First-principles data

Within HSE06, a C dopant on an O site in α-aluminum oxide (R-3c) (lowest-energy configuration for each charge state) (remark: the supercell may bias an open shell's anisotropy; not checked against measurements) is found to have a change in defect formation energy at -1.5% volumetric strain under hydrostatic deformation, charge state -1, Fermi level at the VBM of 169 meV, a change in defect formation energy at +1.5% volumetric strain under hydrostatic deformation, charge state -1, Fermi level at the VBM of -167 meV, a change in defect formation energy at -2% biaxial strain in the (001) plane for charge state -1, with the Fermi level at the VBM of 296 meV, a change in defect formation energy at +2% biaxial strain in the (001) plane for charge state -1, with the Fermi level at the VBM of -519 meV, a formation energy at -1% strain under [100] uniaxial stress relative to the unstrained crystal, charge state -1, energetically most favourable orientation, Fermi level at the valence band maximum of 42 meV and a formation energy at +1% strain under [100] uniaxial stress relative to the unstrained crystal, charge state -1, energetically most favourable orientation, Fermi level at the valence band maximum of -109 meV.
Within HSE06, a Ga dopant on a Si site in 3C-silicon carbide (lowest-energy configuration for each charge state) (remark: not checked against measurements) is found to have a change in defect formation energy at -1.5% volumetric strain under hydrostatic deformation, charge state -1, Fermi level at the VBM of 101 meV, a change in defect formation energy at +1.5% volumetric strain under hydrostatic deformation, charge state -1, Fermi level at the VBM of -100 meV, a change in defect formation energy at -2% biaxial strain in the (001) plane, most favorable orientation, charge state -1, Fermi level at the VBM of 87 meV, a change in defect formation energy at +2% biaxial strain in the (001) plane, most favorable orientation, charge state -1, Fermi level at the VBM of -333 meV, a formation energy at -1% strain under [110] uniaxial stress relative to the unstrained crystal, charge state -1, energetically most favourable orientation, Fermi level at the valence band maximum of -23 meV and a formation energy at +1% strain under [110] uniaxial stress relative to the unstrained crystal, charge state -1, energetically most favourable orientation, Fermi level at the valence band maximum of -88 meV.
A N interstitial defect in baddeleyite-type hafnia (lowest-energy configuration for each charge state) was studied in HSE06 (remark: not checked against measurements), where its change in defect formation energy at -1.5% volumetric strain under hydrostatic deformation, charge state +3, Fermi level at the VBM equals 135 meV, its change in defect formation energy at +1.5% volumetric strain under hydrostatic deformation, charge state +3, Fermi level at the VBM equals -189 meV, its change in defect formation energy at -2% biaxial strain in the (001) plane for charge state +3, with the Fermi level at the VBM equals 134 meV, its change in defect formation energy at +2% biaxial strain in the (001) plane for charge state +3, with the Fermi level at the VBM equals -289 meV, its formation energy change ΔE_form at the VBM for defect charge +3 (uniaxial stress ∥ [100], -1% strain) equals -35 meV and its formation energy change ΔE_form at the VBM for defect charge +3 (uniaxial stress ∥ [100], +1% strain) equals 20 meV.
Within HSE06, N on O's site next to interstitial Cu in alpha-quartz SiO2 (P3221) (in its lowest form at each charge) (remark: the supercell may bias an open shell's anisotropy; not checked against measurements) is found to have a change in defect formation energy at -1.5% volumetric strain under hydrostatic deformation, charge state +1, Fermi level at the VBM of 37 meV, a change in defect formation energy at +1.5% volumetric strain under hydrostatic deformation, charge state +1, Fermi level at the VBM of -30 meV, a change in defect formation energy at -2% biaxial strain in the (001) plane for charge state +1, with the Fermi level at the VBM of 128 meV, a change in defect formation energy at +2% biaxial strain in the (001) plane for charge state +1, with the Fermi level at the VBM of -101 meV, a formation energy at -1% strain under [100] uniaxial stress relative to the unstrained crystal, charge state +1, energetically most favourable orientation, Fermi level at the valence band maximum of 23 meV and a formation energy at +1% strain under [100] uniaxial stress relative to the unstrained crystal, charge state +1, energetically most favourable orientation, Fermi level at the valence band maximum of -24 meV.
Within HSE06, the complex formed by a H interstitial defect and an O interstitial defect in diamond cubic silicon (lowest-energy configuration for each charge state) is found to have a change in defect formation energy at -1.5% volumetric strain under hydrostatic deformation, charge state -1, Fermi level at the VBM of 110 meV, a change in defect formation energy at +1.5% volumetric strain under hydrostatic deformation, charge state -1, Fermi level at the VBM of -107 meV, a change in defect formation energy at -2% biaxial strain in the (001) plane, most favorable orientation, charge state -1, Fermi level at the VBM of 83 meV, a change in defect formation energy at +2% biaxial strain in the (001) plane, most favorable orientation, charge state -1, Fermi level at the VBM of -352 meV, a formation energy at -1% strain under [110] uniaxial stress relative to the unstrained crystal, charge state -1, energetically most favourable orientation, Fermi level at the valence band maximum of -66 meV and a formation energy at +1% strain under [110] uniaxial stress relative to the unstrained crystal, charge state -1, energetically most favourable orientation, Fermi level at the valence band maximum of -114 meV.
Within HSE06, Li on Al's site next to a vacancy of N in wurtzite AlN (P63mc) (in its lowest form at each charge) (remark: not checked against measurements) is found to have a change in defect formation energy at -1.5% volumetric strain under hydrostatic deformation, charge state +1, Fermi level at the VBM of 158 meV, a change in defect formation energy at +1.5% volumetric strain under hydrostatic deformation, charge state +1, Fermi level at the VBM of -167 meV, a change in defect formation energy at -2% biaxial strain in the (001) plane for charge state +1, with the Fermi level at the VBM of 178 meV, a change in defect formation energy at +2% biaxial strain in the (001) plane for charge state +1, with the Fermi level at the VBM of -300 meV, a formation energy at -1% strain under [100] uniaxial stress relative to the unstrained crystal, charge state +1, energetically most favourable orientation, Fermi level at the valence band maximum of 26 meV and a formation energy at +1% strain under [100] uniaxial stress relative to the unstrained crystal, charge state +1, energetically most favourable orientation, Fermi level at the valence band maximum of -58 meV.